Simulation summary

DFT (r2SCAN) gives hexagonal CoKH3 in #194 a calculated band gap of 0.0 eV.
DFT (r2SCAN) predicts that perovskite CrHoO3 (remark: 4f moments left out) has a magnetisation with spins free to turn of 0.00 T and a net moment per magnetic atom with spins free to turn of 0.00 μB.